{"compound": "CsCdAs", "space_group": "P6₃/mmc", "method": "r2SCAN+rVV10", "shear modulus μ [GPa]": 19, "Young modulus [GPa]": 47}
{"compound": "Zr3As", "space_group": "P42/n", "method": "r2SCAN meta-GGA", "average volume per atom [Å^3/atom]": 20.8}
{"compound": "Na₂ZnH₂Te", "space_group": "Pnma", "method": "r2SCAN+rVV10", "average volume per atom [Å^3/atom]": 19.1}
{"compound": "MgCdTe₂", "space_group": "Cmmm", "method": "r2SCAN meta-GGA", "total magnetic moment per atom [μB per atom]": 0.00}
{"compound": "La₃NTe₃(110)", "space_group": "C2/m", "method": "r2SCAN+rVV10", "surface energy per unit area [J/m^2]": 0.61}
{"compound": "Zr₄TlB₇", "space_group": "P6̄m2", "method": "r2SCAN meta-GGA", "average volume per atom [Å^3/atom]": 12.0}
{"compound": "Sn5As6", "space_group": "R-3m", "system": "no spin", "method": "r2SCAN meta-GGA", "heat of formation [eV per atom]": -0.01}
{"compound": "PtGe₃O₈(110)", "space_group": "P4̄2₁m", "method": "r2SCAN meta-GGA", "surface energy per unit area [J/m^2]": 1.29}
{"compound": "Cu₅ZnSe₄", "space_group": "P4̄", "method": "r2SCAN meta-GGA", "average volume per atom [Å^3/atom]": 17.7}
{"compound": "Bi6Se", "space_group": "R-3m", "system": "(0001) surface", "method": "r2SCAN+D4", "WF [eV]": 3.98}
{"compound": "ZnBeS₂", "space_group": "I4̄2d", "method": "r2SCAN meta-GGA", "crystal density [g/cm3]": 3.42, "energy relative to the most stable decomposition products [meV atom⁻¹]": 13, "cohesive energy Ec [eV per atom]": 3.88}
{"compound": "GeTe", "space_group": "P3m1", "method": "rev-vdW-DF2", "crystal density [g/cm3]": 5.85, "energy relative to the most stable decomposition products [meV atom⁻¹]": 32, "lab value": "GeTe (R3m): density = 6.14 g/cm³"}
{"compound": "Be₂WO₄N₃F₂", "space_group": "Cmc2₁", "method": "r2SCAN+rVV10", "crystal density [g/cm3]": 3.52, "cohesive energy Ec [eV per atom]": 5.77}
{"compound": "KNaSbOF₅", "space_group": "P42₁2", "method": "r2SCAN meta-GGA", "bulk modulus B [GPa]": 26}
{"compound": "Zr₃Ge", "space_group": "P4₂/n", "method": "r2SCAN meta-GGA", "crystal density [g/cm3]": 6.81, "energy relative to the most stable decomposition products [meV atom⁻¹]": 8, "cohesive energy Ec [eV per atom]": 5.83, "D(EF) [per eV per atom]": 0.99}
{"compound": "Ag₂₁Cd₃Si₇BO₃₂", "space_group": "R3", "method": "r2SCAN meta-GGA", "average volume per atom [Å^3/atom]": 13.0}